the orthorhombic FeB₄(0 1 0) surface (5.3 Å thick) was studied in r2SCAN+rVV10, where its net moment equals 0.2 μB per atom.

the FeB(0 0 1) surface [Pnma, no. 62] (5.9 Å thick) was studied in DFT-PBE, where its net moment equals 0.9 μB per atom.

spinel Ti₂LiS₄ was studied in DFT-PBE (remark: doubtful), where its net moment equals 0.0 μB per atom.

The (110) surface of Fe3Al [Fm-3m] (6.0 Å film) was studied in DFT (LDA), where its net moment equals 1.6 μB per atom.

Within RPBE, MnMgGe [P4/nmm, no. 129] is found to have a net moment of 0.7 μB per atom.

the Ni₃Pt(0 0 1) surface [C2/m, no. 12] (8.5 Å thick) was studied in DFT-PBE, where its net moment equals 0.6 μB per atom.

The (110) surface of MnFe [Pm-3m] (5.9 Å film) was studied in DFT-PBEsol, where its net moment equals 1.7 μB per atom.

the NiFe₂Ru(1 1 0) surface [P4/mmm, no. 123] (6.3 Å thick) was studied in DFT-PBEsol, where its net moment equals 1.4 μB per atom.